Calculations on gaseous Sn(dmae)2 (name: bis(2-dimethylaminoethoxo)tin) with ωB97M-V//ωB97X-D3(BJ) yield a proportion of Sn 5s character in the vertically ionised molecular orbital of 27 %, a proportion of Sn 5p character in the vertically ionised molecular orbital of 25 %, a proportion of O 2p character in the vertically ionised molecular orbital of 19 %, a proportion of N 2p character in the vertically ionised molecular orbital of 14 %, a proportion of C 2p character in the vertically ionised molecular orbital of 5 % and a proportion of H 1s character in the vertically ionised molecular orbital of 5 %.
With PBE0-D3(BJ)/SMD//B3LYP-D4, we obtain for the Si(GeH3)(OH)2-GeH3 + HO2⁻ reaction in aqueous solution (Si–Ge bond oxidation, SiGe cluster model) (multistep oxidation pathway, [etchant] = 1 M, without additional explicit water) (remark: this method missed its lab check; with so few waters the separated reactants lie too high, so the etchant seems too reactive) a relative Gibbs energy of the pre-reactive complex (25 °C, separated reactants as zero) of -34.4 kJ mol⁻¹, a G_rel of the Si–O bond-forming, H-transfer transition state TS1 (25 °C, zero at separated reactants) of 4.8 kJ mol⁻¹, a G(adduct intermediate) − G(separated reactants) at 25 °C of -40.1 kJ mol⁻¹, a ΔG(isolated reactants → TS2) at 25 °C (Ge-O formation, Si-Ge and O-O cleavage and H transfer in TS2) of -27.4 kJ mol⁻¹ and a ΔG_PC relative to isolated reactants (T = 25 °C) of -482.0 kJ mol⁻¹.
With r2SCAN meta-GGA, we obtain for N interface diffusion at the Cu(111) ∥ TaN(0001) CSL interface (WC-type TaN, Ta termination) (4:3 supercell match, relative rotation 30°, with the strain (-0.6% and -0.6%) applied to TaN) (remark: this method missed its lab check; an idealized interface) a solute segregation energy from the preferred site in bulk copper (negative for binding) of -2.77 eV.
Calculations on a Si dangling bond (backed by two Si and one Ge, a centre of the Pb family) near the interface of SiO2 on Si0.5Ge0.5(001) strained to Si (0.9 Å into the Si0.5Ge0.5 from interface 1, total charge 0, reaction: Si• + H2O → Si-OH + H) with HISS + transition-state theory with a kT/h prefactor (remark: one path at one site in one model; the bonds that change differ from those named; the released atom ends up bonded, not free; may include a change elsewhere in the stack; not checked against measurements) yield a zero-point-corrected log10 of the reverse reaction rate in s⁻¹ at 125 °C of -2.8 and a zero-point-corrected log10 of the reverse reaction rate in s⁻¹ at 400 °C of 3.9.
With DD-PBE0 on HSE06 geometries, we obtain for a defect pair of a substitutional N impurity at the O site and a substitutional N impurity at the O site in monoclinic O2Zr (No. 14) (charge +2, spin 1, on the O site with 3 Zr at a mean 2.09 Å and the O site with 3 Zr at a mean 2.09 Å, about C1 symmetry, nucleus: Zr with 5 O at 2.03 to 2.17 Å and 2 N at 2.23 to 2.38 Å, 2.23 Å from the atom with the most spin) (remark: the ground state is unsure; the isotropic part is numerically unsure by about 3 MHz; the isotropic part lacks core polarization) a ⁹¹Zr isotropic hyperfine coupling constant of 13.6 MHz.
Calculations on a substitutional Rh impurity at the Zr site in O4SiZr (No. 141) with r2SCAN with HSE06 band edges (remark: less sure for a partly filled d or f shell; the host's gap may be too narrow) yield a charge-state transition level (2+/+) referenced to the VBM of 0.64 eV, a charge-state transition level (2+/+) under the CBM of 5.81 eV, a charge-state transition level (+/0) referenced to the VBM of 1.11 eV, a donor ionization energy (+/0) of 5.34 eV, an acceptor ionization energy (0/-) of 2.04 eV and a charge-state transition level (0/-) under the CBM of 4.41 eV.
With PBEsol ΔSCF on r2SCAN+rVV10 geometries, we obtain for a Cl atom (in Cl3Si; bonded to Si; one of 3 alike) of reacted SiCl4 (split into Cl3Si (on O) and Cl (on Hf)) on F-terminated amorphous HfO2 (6.7 F nm⁻²) (adsorbed at an areal density of 0.84/nm²) (remark: not checked against measurements; one small patch, and a learned potential made the glass; the surface is metastable, as it has a lower form; other products may be lower) a Cl 2p3/2 binding energy shift relative to Cl bonded to Si in gas-phase SiCl4 of -1.09 eV.
With PBE0-D3(BJ)/SMD//B3LYP-D4, we obtain for aqueous-phase scission of the indium–antimony bond in In(OH)2(H2O)-SbH2 (a molecular model for InSb) by H3PO4 (extra explicit waters: 3, etchant: 1 M, path: new group binds to the metal first) (remark: this method missed its lab check; includes the metal's uptake of water; the metal may hold too few waters) a ΔG_PC relative to isolated reactants (T = 25 °C) of 8.8 kJ mol⁻¹.
With rev-vdW-DF2, we obtain for the dissociation of adsorbed (CH3)3CNH2 into adsorbed CH3C(CH2)(CH3)NH2 and H on Mo(110) at an EtCp precoverage of 2.3 nm⁻² (supercell area of 1.75 nm²) (remark: this method missed its lab check on clean surfaces' barriers; any barrier to entering the layer is left out) an E_TS − E(gas-phase reactant) of 0.03 eV.
Calculations on gaseous 1,4-C6H4F2 (name: 1,4-difluorobenzene) with G0W0@ωB97X-D3(BJ)//ωB97X-D3(BJ) yield a binding energy of the occupied level numbered 13 from the HOMO, degenerate sets counted once of 18.7 eV.
With rev-vdW-DF2//r2SCAN+rVV10, we obtain for the etch step (*O)2SiCl2 + HCl(g) + H2O(g) → (*O)SiCl3 + *OH + H2O(g) (HCl breaking the Si-O back bond, with H2O as the proton's relay; once the site has reacted with 1 HCl) on α-cristobalite SiO2(101) with a surface chlorine density of 4.9 nm⁻² (cell area 1.63 nm²) (remark: not checked against measurements; a better way to the gas may need less) a desorption energy of the gas-phase product of 0.54 eV.
With r2SCAN+rVV10, we obtain for a regular Al-O bond near the interface of orthorhombic HfO2(100) on amorphous Al2O3 (1.1 Å into the amorphous Al2O3 from interface 1, total charge 0, reaction: Al-O + H2 → Al-H + H-O) (remark: one path at one site in one model; may include a change elsewhere in the stack; r2SCAN's zero-point terms may not suit the hybrids; not checked against measurements) an E_TS − E(site⁰) − E(H2, gas) of 2.51 eV.
Calculations on the reaction AsH3(g) + Cl* → AsH2* + HCl(g) (exchange with a surface group; the molecule's H atom bonds to the surface group's Cl atom, and the rest of the molecule stays on the surface) at a surface Ga atom on otherwise clean GaAs(111)A-2×2 (a neighbouring As bears H, 1.66 nm² cell) with transition-state theory on ωB97M-V//r2SCAN+rVV10 (remark: not checked against measurements; the products lie above the transition state) yield a log10 of the rate in s⁻¹ per unoccupied site for gas-phase reactant at 1 Torr crossing the barrier at 400 °C of -4.7, a log10 of the rate in s⁻¹ per unoccupied site for gas-phase reactant at 1 Torr crossing the barrier at 550 °C of -3.4, a log10 of the rate in s⁻¹ per unoccupied site for gas-phase reactant at 1 Torr crossing the barrier at 700 °C of -2.4, a log10 of the rate coefficient in s⁻¹ for crossing the barrier out of the adsorbed state at 400 °C of 1.5, a log10 of the rate coefficient in s⁻¹ for crossing the barrier out of the adsorbed state at 550 °C of 3.4 and a log10 of the rate coefficient in s⁻¹ for crossing the barrier out of the adsorbed state at 700 °C of 4.8.
Calculations on an N atom (bonded to C and Mo) of intact adsorbed Mo(NtBu)2(NMe2)2 on Ru(0001)-(2×2) with 0.25 ML of O in hcp sites (adsorbed at an areal density of 0.57/nm²) with PBEsol ΔSCF on r2SCAN+rVV10 geometries (remark: not checked against measurements) yield a core-level N 1s binding-energy shift (relative to N bonded to C and Mo in gaseous Mo(NtBu)2(NMe2)2, after adding the adsorbate-free surface's work function) of 0.39 eV.
Calculations on a defect pair of a substitutional O impurity at the N site and H at an interstitial site in c-BN (charge 0, C3v symmetry, local vibrational mode: the highest of 2, mainly a stretch of B-H) with HSE06 at r2SCAN's lattice yield a harmonic frequency of 3113 cm⁻¹.
With binary-encounter-Bethe (BEB) theory on G0W0 levels//ωB97X-D3(BJ), we obtain for gaseous ZnCl(OiPr) (name: chloro(isopropoxo)zinc) (remark: not checked against measurements) a Maxwellian EII rate coefficient at kT_e = 2 eV of 2.7e-16 m³/s, a Maxwellian EII rate coefficient at kT_e = 3 eV of 2.5e-15 m³/s, a Maxwellian EII rate coefficient at kT_e = 5 eV of 1.8e-14 m³/s and a Maxwellian EII rate coefficient at kT_e = 10 eV of 1e-13 m³/s.
With ωB97M-V/C-PCM//B3LYP-D4, we obtain for the aqueous cleavage of the Si-Si bond of SiH2(OH)-SiH3 (a cluster model of silicon) by water (helped by H3PO4) (3 further explicit waters, etchant at 1 mol/L, direct path with no adduct) (remark: this method missed its lab check) an effective activation Gibbs energy at 25 °C (maximum rise above the lowest preceding minimum, reactants included) of 118.5 kJ mol⁻¹ and a log10 of the Eyring rate constant per bond (s⁻¹) at 25 °C and 1 M etchant of -8.0.
With HSE06 band edges on the r2SCAN+rVV10 line-up, we obtain for a wurtzite-phase AlN (0001) layer between two grounded Ti-terminated TiN (111) contacts (8 cation planes thick, rock-salt TiN strained to fit the film, abrupt single-domain model, with 1/3 N added for each outermost cation at its top interface, polarized toward the top interface) (remark: this method missed its lab check) a conduction-band offset from the electrode Fermi level (P away from the interface) of 2.20 eV, an n-type Schottky barrier with polarisation pointing towards the interface of 3.11 eV, a hole SBH at the interface on the tail side of the polarization vector of 3.49 eV and a p-type SBH (polarization into the interface) of 2.59 eV.
With HSE06 hybrid DFT, we obtain for Al at Hf's lattice site in an m-HfO2(010) stack between TiN(001) electrodes, excess O 7.5 nm⁻² (in m-HfO2, 5.8 Å from the outermost atomic plane of the electrode at interface 1, coordinated by 7 O, 9.4×10¹³ cm⁻²) (remark: one site in one model) an equilibrium defect charge state at the electrode's Fermi level of -1 e, a number of electrons transferred from the defect to the electrode (Bader) of -0.37, a distance from the Al atom to its nearest bonded neighbour, O of 1.830 Å and a Q_Bader(Al) of 2.59 e.
With harmonic transition-state theory on rev-vdW-DF2, we obtain for the surface reaction SiHCl3_ad → SiHCl2_ad + Cl_ad on Si-terminated MoSi2(112) (tetragonal phase) in the presence of 19.4 coadsorbed Mo per nm² (supercell area of 1.24 nm²) (remark: this method missed its lab check on clean surfaces' barriers; no saddle was found on the path; further bonds break past the saddle) a log10 of the reaction probability per gas-surface collision at 300 °C of 0.0.
With HSE06 ΔSCF on r2SCAN+rVV10 geometries, we obtain for an O atom (in ClMoO2; bonded to Mo; one of 2 alike) of the adsorbed product of the step S-H* + MoO2Cl2 → S-MoO2Cl* + HCl on Ge(100)-(2×1), with one SH and one H on each dimer, and every SH on the same side of the row (coverage 0.78 per nm²) (remark: not checked against measurements; the product may have lower forms; less sure, as electrons probably drifted into a level that the hole pulls down) an O 1s binding energy shift relative to O bonded to Mo in gas-phase MoO2Cl2 of -2.83 eV.
With BEEF-vdW on rev-vdW-DF2 geometries, we obtain for an ordered monolayer of the alkene C20H40 (Si-H* + R-CH=CH2 → Si-CH2CH2R*, R = octadecyl) on Si(110), with one H on each top Si atom (remark: this kind of calculation missed its lab check) an optimal packing density in terms of energy per molecule, comparing 3.19 and 4.79 of 3.19 molecules/nm².
With r2SCAN on HSE06 geometries, we obtain for Ni at an interstitial site in sapphire (Al2O3) (charge +2, spin 1, about S6 symmetry, nucleus: O with 4 Al at 1.85 to 1.99 Å, 4.62 Å from the atom with the most spin, mean of 6 alike) a ¹⁷O nuclear quadrupole coupling e²Qq/h of 2.30 MHz and an atomic spin population (Voronoi partitioning) of 0.003 electrons.
Calculations on the reaction NiCp2* → Ni(cyclo[CCHCHCHCH])(Cp)* + H* on Ni/Si-terminated NiSi(010) (axes b < a < c) with harmonic transition-state theory on rev-vdW-DF2 (remark: this method missed its lab check on barriers; an adsorbate's ring lies on the surface, and has nearly left its metal) yield a log10 of the backward rate constant in site⁻¹ s⁻¹ at 300 °C and unit coverages of -8.9.
Calculations on an uncharged 180° domain wall in an SnS-type monolayer of Ge2STe (Ge and S above, Ge and Te below) (started on a row with a lower metal, two walls per 6 cells) with DFT-LDA (remark: not checked against measurements; the wall may be at a saddle, and functionals differ widely) yield a wall line energy γ_DW (negative values indicate a preference for stripes) of 48.75 meV/Å and a maximum polar displacement between domain walls normalized to the single-domain value of 0.88.
Calculations on a lone Mn adatom at a square-microfaceted A step on Pt(111) with transition-state theory on RPBE with PBEsol's prefactor (remark: the same calculation in r2SCAN+rVV10 missed its lab check on barriers) yield a jump rate per path over the step edge to the lower terrace at 25 °C of 4.9e+06 s⁻¹, a jump rate per path over the step edge to the lower terrace at 100 °C of 6.9e+07 s⁻¹, a jump rate per path over the step edge to the lower terrace at 250 °C of 1.4e+09 s⁻¹ and a jump rate per path over the step edge to the lower terrace at 400 °C of 7.5e+09 s⁻¹.
Calculations on the Zn–vacancy pair moving on the Al sublattice in AlAs (path: the lowest for long-range travel, charge -4) with r2SCAN meta-GGA (remark: the pair may not be bound; not checked against measurements) yield an activation barrier for hopping of 1.76 eV.
With r2SCAN meta-GGA, we obtain for a regular O atom (as a self-trapping site) near the interface of amorphous Al2O3 on amorphous InGaZn4O7 (2.5 Å into the amorphous InGaZn4O7 from interface 2, at a site bonded to 3 In, Fermi level at the VBM of amorphous InGaZn4O7) (remark: one site in one model; not checked against measurements) a formation energy relative to the as-built neutral site at charge 0 of 0.00 eV.
Calculations on the reaction Al(dmap)* → Al* + dmap* on Al-terminated θ-CuAl2(001) precovered with 2.7 dmap per nm² (1.83 nm² cell, dmap: 1-dimethylamino-2-propoxide) with RPBE//rev-vdW-DF2 (remark: the surface itself rearranges; the layer rearranges into a higher form than its reference, and a lower one may exist; the search may have missed a lower arrangement of the layer; only an estimate, as no saddle converged) yield an activation energy from the adsorbed reactant of 1.84 eV.
Calculations on α-Ga2O3 (R-3c) doped with Mo on 3.12% of the Ga sites (1.3×10²¹ cm⁻³) (periodically repeated neutral dopants, lattice constants fixed at the undoped r2SCAN values, no SOC) with TASK on r2SCAN geometries (remark: not checked against measurements) yield a v_doped/v_undoped (conduction band velocity, supercell folding corrected, at the filling level for one electron per dopant) of 0.97, a spectral weight of the unfolded conduction band at the level corresponding to one electron per dopant of 96 %, a Mo character of the conduction band at the Fermi level corresponding to one electron per dopant of 1.5 % and a CB weight on replaced host atom (undoped, at E_F for n = N_dopant) of 1.7 %.
Calculations on Rh (Fm-3m) (in tension along [211], other stresses relaxed) with DFT (PBEsol) (remark: past the first instability in r2SCAN) yield a tensile Cauchy stress σ at a strain of 10% of 29.5 GPa, a tensile Cauchy stress σ at a strain of 12.5% of 31.7 GPa, a tensile Cauchy stress σ at a strain of 15% of 31.9 GPa and a tensile Cauchy stress σ at a strain of 17.5% of 31.2 GPa.
With HSE06 on r2SCAN+rVV10 geometries, we obtain for antipolar Pbca HfO2:La (La on 12.5% of cation sites, compensating O vacancies on 3.12% of O sites), adjacent cation planes normal to b of the polar phase filled with dopant in turn (supercell of Hf28La4O62, σ_ij = 0 for all components) (remark: not checked against measurements) an offset of the highest occupied level from that of the polar Pca2_1 phase, aligned at the anions of 0.02 eV and a conduction band minimum relative to that of the polar Pca21 phase (aligned at the anions) of -0.05 eV.